pentatungsten trisilicide in #140, single additional W atom, having replaced one Si by kick-out, that Si pushed off its site / PBEsol + dilute-defect thermodynamics (remark: not checked against measurements; may not be converged with the cell's size) / effective formation energy at low temperature (stoichiometric crystal) 5.43 eV
scandium trialuminide in #221, single additional Sc atom, having replaced one Al by kick-out, that Al pushed off its site / r2SCAN + dilute-defect thermodynamics (remark: not checked against measurements; may not be converged with the cell's size) / effective formation energy at low temperature (stoichiometric crystal) 4.56 eV